Computed values

Compound & Space group & Case & Theory & Remark & Formation energy [eV atom⁻¹] & experiment \\
\hline
MgFe3O4 & Pm-3m, no. 221 & - & mBEEF & - & -1.61 & - \\
ZrPtGe & Pnma, no. 62 & - & MACE-MPA-0 (machine-learned potential) & - & -1.00 & - \\
Y2FeGa6 & Fm-3m, no. 225 & - & HSE06 & doubtful & -0.53 & - \\
RuNi4Al5 & C2/m, no. 12 & - & GGA-PBEsol & - & -0.67 & - \\
RbLi2AcBiSb & C2/m, no. 12 & - & mBEEF & doubtful: it includes the strain energy of another functional's geometry & -0.82 & - \\
CsMoTeO6 & P312, no. 149 & - & r²SCAN & - & -1.68 & - \\
TaAu4 & I4/mmm, no. 139 & - & r²SCAN & - & -0.07 & - \\
Ba4Si2Te7S & Pm, no. 6 & - & PET-OMat-S (machine-learned potential) & - & -1.15 & - \\
La3Sb2S & P-3m1, no. 164 & - & PET-OMat-S (machine-learned potential) & - & -1.54 & - \\
NbW2B6 & R-3m, no. 166 & - & RPA@r2SCAN & - & -0.30 & - \\
ordered PtS1.25Te0.75 & Pm, no. 6 & - & r2SCAN+D3(BJ) & - & -0.44 & - \\
CaPd2Sn & P6_3/mmc, no. 194 & - & SevenNet-0 (machine-learned potential) & - & -0.77 & - \\
Ca4AgAuCu8As6 & I-42m, no. 121 & - & MS-PBEl & doubtful: it includes the strain energy of another functional's geometry & -0.48 & - \\
Cs4Pd2Te3Se & Pm, no. 6 & - & GGA-PBEsol & - & -0.84 & - \\
Ti3V2Al & Cmmm, no. 65 & - & r2SCAN+D3(BJ) & - & -0.09 & - \\
Hf5NbN6 & R32 & - & r2SCAN-L & - & -1.75 & - \\
CsTiSeS2 & P-1 & - & AM05 & doubtful: it includes the strain energy of another functional's geometry & -1.32 & - \\
Y2C3N6 & C2/m, no. 12 & - & PET-OMat-S (machine-learned potential) & - & -0.90 & - \\
CoPt5 & Cmmm & - & BEEF-vdW & doubtful: it includes the strain energy of another functional's geometry & -0.04 & - \\
V2Ni3 & Cmcm & - & LDA & doubtful: it includes the strain energy of another functional's geometry & -0.18 & - \\
polar orthorhombic ZrO2 & - & - & HSE06 & - & -3.58 & ZrO2 (phase not stated): formation enthalpy -1101 kJ/mol (298 K) \\
MgZn5S3Se3 & Cm, no. 8 & - & r²SCAN & - & -1.02 & - \\
VWIrRh5 & Amm2, no. 38 & - & RPA@r2SCAN & - & -0.39 & - \\
Sc3URe8 & P3m1, no. 156 & - & HSE06 & doubtful: it includes the strain energy of another functional's geometry & -0.31 & - \\
TiTa2Ru4Al & P4/mmm & - & PET-MAD-S 1.6 (machine-learned potential) & - & -0.68 & - \\
InGa3Al2N6 & P31m & - & r2SCAN+rVV10 & - & -0.93 & - \\
InAlAsSb & R3m & - & SevenNet-0+D3(BJ) (machine-learned potential) & - & -0.14 & - \\
SiSbS3 & R-3, no. 148 & - & SevenNet-l3i5+D3(BJ) (machine-learned potential) & - & -0.50 & - \\
Ti5Sb3 & I4/mcm & - & HSE06 & doubtful: it includes the strain energy of another functional's geometry & -0.53 & - \\
SnGeSb4Te8 & C2/m & sheet, 1 layer & rev-vdW-DF2 & - & -0.10 & - \\
L21 TaCo2Al & - & - & GGA-PBEsol & - & -0.48 & - \\
ordered KI0.75Cl0.25 & Pm-3m, no. 221 & - & LDA & - & -1.81 & - \\